crystal & symmetry & case & theory & remark & result \\
\hline
monoclinic HfO2 & P21/c & N on O's site next to Sr on Hf's site, charge +2, at a 3-fold site of O, C1 symmetry & RPBE at r2SCAN's lattice & - & smallest bond length r(N–O) at the defect centre (96-site cell, one-point Brillouin-zone sampling) 1.339 angstrom \\
solid In(C5H7O3)3 (C5H7O3 has SMILES COC(=O)C=C(C)[O-]) & - & molecular solid, space group: P$\bar{1}$, formula units per primitive cell: 2, packing: hypothetical, from the Al analog & rev-vdW-DF2 & - & density ρ 1.650 g/cc \\
gas-phase reaction GaH2(SiH3) → GaH2 + SiH3 & - & - & ωB97M-V//PBE0-D3(BJ) & not checked against measurements & BDE_298 288.1 kJ mol⁻¹; ΔG (298 K, 1 bar) 248 kJ mol⁻¹; ΔG (500 K, 1 bar) 221 kJ mol⁻¹; ΔG (700 K, 1 bar) 194 kJ mol⁻¹ \\
gaseous aluminium monochloride (AlCl) & - & Al atom (bonded to Cl), one molecule in free space & PBEsol ΔSCF on r2SCAN+rVV10 geometries & its lab check passed, but lacked some of these elements & Al 2p3/2 XPS peak shift in binding energy, referenced to Al with 3 bonded Cl neighbours in AlCl$_3$ vapour -0.46 eV \\
amorphous In-Ga-Zn-O (In:Ga:Zn = 3:1:1) & - & Ga atom (bonded to 4 O; 2.47 Å from the defect) at interstitial H (charge -1; as a hydroxyl; nearest metals Zn at 2.3 Å, Zn at 2.4 Å, Ga at 2.5 Å, Ga at 2.6 Å and In at 2.6 Å) & r2SCAN & not checked against measurements; a learned potential made the glass; it may ionize in a larger cell; metals trap two of the electrons, and in HSE06 such forms are almost never as stable as charge +1; without the cell's charged background, about 0.2 eV higher per unit of positive charge; with the core hole its sign may differ & initial-state chemical shift of the Ga 1s binding energy from its mean in the defect-free film 0.06 eV; initial-state Ga 1s core-level binding energy shift relative to the same atom in the defect-free structure 0.10 eV \\
gaseous As(CF3)3 & - & name: tris(trifluoromethyl)arsine & r2SCAN-D4//ωB97X-D3(BJ) & not checked against measurements & adiabatic electron affinity 0.95 eV; E(neutral) − E(anion) at the anion's equilibrium geometry 2.82 eV \\
a-In-Zn-O (cation ratio In:Zn = 1:1) & - & hydroxyl's O at an O vacancy holding two H (charge +2) & LAK ΔSCF on r2SCAN geometries & a learned potential made the glass; without the cell's charged background, about 0.2 eV higher per unit of positive charge; some sites aren't minima in HSE06 & average O 1s chemical shift from the mean oxygen binding energy in the defect-free film (4 sites) 1.64 eV; minimum ΔE$_B$(O 1s) over 4 sites, referenced to the mean for O in the defect-free film 1.47 eV; XPS binding-energy shift of O 1s from the oxygen average in the defect-free film (highest value among 4 sites) 2.03 eV \\
gaseous SnF4(PMe3) & - & name: tetrafluoro(trimethylphosphine)tin & binary-encounter-Bethe (BEB) theory on Hartree-Fock orbitals with an ωB97M-V threshold & not checked against measurements & k$_{ion}$ (Maxwellian electrons, k$_{BT}$ = 2 eV) 1.1e-16 m³/s; k$_{ion}$ (Maxwellian electrons, k$_{BT}$ = 3 eV) 1.3e-15 m³/s; k$_{ion}$ (Maxwellian electrons, k$_{BT}$ = 5 eV) 1.2e-14 m³/s; k$_{ion}$ (Maxwellian electrons, k$_{BT}$ = 10 eV) 8.2e-14 m³/s \\
gaseous MnF2 & - & - & PBE0-D3(BJ) & - & dipole moment μ 0.00 D; highest occupied molecular orbital eigenvalue, ε$_{HOMO}$ -8.75 eV; computed HOMO/LUMO gap, ΔE$_H$-L 6.09 eV; E$_{ZPE}$ 9.5 kJ mol⁻¹; standard molar entropy S°_m(298 K) 271 J/(mol K); wavenumber of the strongest IR-active mode in the harmonic approximation 738 cm-1 \\
isolated P⁰–Rb⁰ atom pair & - & lowest-lying state found, central collision (b = 0), energy in the centre-of-mass frame & scalar-relativistic Hartree-Fock & not checked against measurements & internuclear separation at closest approach for E = 1000 eV 0.522 angstrom; internuclear separation at closest approach for E = 3000 eV 0.3432 angstrom \\
gas-phase reaction SiMe3Cl + H2O → SiMe2Cl(OH) + CH4 & - & - & r2SCAN-D4//PBE0-D3(BJ) & - & enthalpy change of the reaction at 298 K -107.7 kJ mol⁻¹ \\
bare C54-TiSi2(001) & - & tetrakis(dimethylamido)hafnium adsorbed on a full inhibitor layer of acetylacetone (enol) (bound by Hacac → C5H7O2* + H*; 2.6 per nm²), 1.57 nm² cell & optB88-vdW//r2SCAN+rVV10 & not checked against measurements; the slab has a lower form & energy of molecular adsorption, with negative values meaning bound -0.76 eV \\
rutile SnO2 & P42/mnm & vacancy of Sn next to interstitial H, charge -2, spin 1/2, about C1 symmetry, nucleus: O with 3 Sn at 2.07 to 2.08 Å, 2.65 Å from the atom with the most spin & HSE06 & - & PAW-sphere p spin population of the atom 0.053 electrons \\
adsorbed-state conversion of Ti(NH)Cl into Ti(HCl)N on (100)-oriented TiN with nitrogen/titanium surface termination & - & - & RPBE//rev-vdW-DF2 & probably too high; no saddle, and the path may rise further; a reactant or product has no intact minimum & E$_a$ along the proposed path (from the adsorbed reactant) 2.74 eV \\
scission of SiCl$_2$F$_2$* into SiCl$_2$F* and F* on Si-terminated MnP-type RhSi(011) (cell axes ordered b < a < c) & - & - & RPBE//rev-vdW-DF2 & not checked against measurements & reaction energy with each species adsorbed separately -0.72 eV \\
amorphous SiO2 with 4.1 OH per nm² & - & reaction O-H* + Ru(chd)(CO)3 → O-Ru(CO)3(chd·H)* (Ru(chd)(CO)3 = tricarbonyl(1,3-cyclohexadiene)ruthenium) at a full inhibitor layer of trimethoxy(propyl)silane (bound by Si(nPr)(OMe)3 + H* → SiC5H13O2* + CH4O; 2.8 per nm²), less one molecule per cell,, 1.45 nm² cell, gas at 10 Pa & transition-state theory on ωB97M-V//r2SCAN+rVV10 & not checked against measurements; one patch of a glass that a learned potential made; the slab has a lower form; with estimated vibrations & common logarithm of the forward reaction rate coefficient (per second, from the adsorbed state) at 250 °C -0.9 \\
wurtzite aluminum nitride & - & carbon on the nitrogen site (CN), charge +2, spin 1/2, about Cs symmetry, nucleus: N with 4 Al at 1.84 to 1.91 Å, 3.16 Å from the atom with the most spin, mean of 2 alike & r2SCAN on HSE06 geometries & this charge is never the stable one; the ground state is unsure & Voronoi atomic spin population ρ 0.044 electrons \\
In_Ga defect in a free-standing GaSe monolayer & - & - & HSE06 & - & preferred charge state when the Fermi level lies at the middle of the band gap 0.00 e; only stable charge state q 0.00 e \\
TiO$_2$ in the amorphous state & - & reaction Ti-O + H2O → Ti-OH + H-O of one molecule with one Ti-O bond, for one 1.88 Å Ti–O bond chosen for its low-energy transition state, attacked Ti coordinated by 5 O, leaving O by 3 Ti, Ti–O–Ti angles 101° and 127° to that bond & PBE0-D3(BJ) on r2SCAN+rVV10 geometries & a learned potential made the glass & computed gamma-point energy gap of the simulation cell before exposure to the molecule 4.96 eV; computed Γ-point electronic gap of the cell in the initial state (molecule in place, not yet reacted) 5.00 eV \\
a-InGaZnO$_4$ (low density, 5.24 g/cc) & - & Ga atom (bonded to 4 O at 1.80 to 1.92 Å), pristine, quenched model 6 & LAK on r2SCAN geometries & such values missed their lab check; a learned potential made the glass & gallium-71 quadrupolar coupling C_Q 27.0 MHz \\
SF$_6$ on a-Si$_3$N$_4$ with 4.3 NH$_2$ and 4.3 NH per nm² & - & adsorbed as the whole molecule, 0.86 per square nanometre & rev-vdW-DF2//r2SCAN+rVV10 & not checked against measurements; one small patch, and a learned potential made the glass; the surface is metastable, as it has a lower form & adsorption energy, negative when adsorption is favourable -0.23 eV \\
polar Pca2₁ HfO$_2$ containing Ba on 3.12% of cation sites together with compensating O-site vacancies on 1.56% of O sites & - & (111) film, -1% biaxial strain, Hf$_{31}$BaO$_{63}$ SQS cell, homogeneous polarization switching via the tetragonal phase & PBEsol & the same calculation in r2SCAN+rVV10 missed its lab check; real films switch at far lower fields & homogeneous-switching coercive field from the path's steepest slope, forward 13.6 MV/cm; intrinsic E$_c$ from the steepest slope of the path (backward) 8.1 MV/cm \\
dissociation of adsorbed CH$_3$CH$_2$CH$_2$CH$_2$ into adsorbed CH$_3$CH$_2$CH$_2$CH and H on Ir(211) & - & - & optB88-vdW//rev-vdW-DF2 & not checked against measurements & reaction energy with each species adsorbed separately -0.53 eV \\
N_O in amorphous In-Ga-Zn-O (In:Ga:Zn = 1:1:2) & - & at an O site with original bond lengths of 1.86 and 1.88 Å (Ga–O) and 1.99 Å (Zn–O), E$_F$ at the CBM, relative to ½N$_2$ and ½O$_2$ & HSE06 & a learned potential made the glass; not checked against measurements, and a related check on crystals missed; one site in one model & formation energy at charge -1 3.69 eV \\